compound & case & functional & band gap by G0W0 from r2SCAN+U [eV] & least direct gap within one spin by G0W0 from r2SCAN+U [eV] & splitting of the conduction edge between the spins by G0W0 from r2SCAN+U [eV] & splitting of the valence edge between the spins by G0W0 from r2SCAN+U [eV] \\
\hline
tetragonal spinel CuCr$_2$O$_4$ & start: r²SCAN+U & G0W0@r2SCAN+U & 1.51 & 1.57 & 1.68 & 1.42 \\